{"formula": "TiZrSe4", "sg": "P2/m", "case": "-1.5% biaxial strain in the (100) plane", "xc": "r²SCAN+D3(BJ)", "maximum first-shell bond length around titanium [Å]": 2.566, "strain perpendicular to the (100) plane [%]": 0.794}
{"formula": "Mo2Ti", "sg": "Fmmm", "case": "+1.5% biaxial strain in the (010) plane", "xc": "DFT-PBEsol", "maximum first-shell bond length around titanium [Å]": 2.740, "strain perpendicular to the (010) plane [%]": -1.511}